- HfTiC2 [R-3m]: r2SCAN+rVV10 mass density 9.22 g/cc, formation energy with respect to competing phases 46 meV/atom, cohesive energy Ec 7.78 eV atom⁻¹, electronic density of states at the Fermi level N(EF) 0.12 per eV per atom